Simulation summary

Ba4LuSbO8 (Cmmm) was studied in r²SCAN, where its electron density of states mass equals 0.57 m_e, its effective density of conduction states at 300 K equals 1.1e+19 per cm³, its distance to the next conduction band equals 0.60 eV, its hole mass equals 4.7 m_e, its hole density of states mass equals 5.0 m_e and its effective density of valence states at 300 K equals 2.8e+20 per cm³.
Within r²SCAN, Rh<sub>2</sub>Ca<sub>3</sub>H (C2/c) is found to have a reflectance (450 nm) of 47 %, a reflectance (550 nm) of 47 %, a reflectance (633 nm) of 46 % and a reflectance (650 nm) of 46 %.
Within r²SCAN, Ru<sub>2</sub>La<sub>2</sub>Ge<sub>2</sub>B (C2/m) is found to have a nearest neighbours (Ru–B) of 1.96 Å, a nearest neighbours (Ru–Ge) of 2.45 Å and a nearest neighbours (La–B) of 2.85 Å.
Mn<sub>7</sub>F<sub>18</sub> (P-1) was studied in r2SCAN+U, where its nearest neighbours (Mn–F) equals 1.85 Å.
Within r²SCAN, SnGa<sub>5</sub>Ti<sub>4</sub> (P4/m) is found to have a shear modulus of 72.5 GPa, a Young's modulus of 180 GPa, a Poisson ratio of 0.24, a density of 6.74 g/cm³, a hydrostatic bulk modulus of 114 GPa and a universal anisotropy index of 0.25.
GaZr<sub>3</sub>O (Cmcm) was studied in r²SCAN, where its quadrupole coupling size (O) equals 1.10 MHz and its highest NQR line (O) equals 0.324 MHz.
SrCu2SnSe4 (I222) was studied in r2SCAN+rVV10, where its hole mass (along b) equals 0.29 m_e, its hole mass (along c) equals 0.60 m_e and its hole mass (along a) equals 0.85 m_e.
Within r²SCAN, Y4ScIn2 (R-3m) is found to have a magnetisation of 0.16 T and a spin polarisation at Fermi level of 66 %.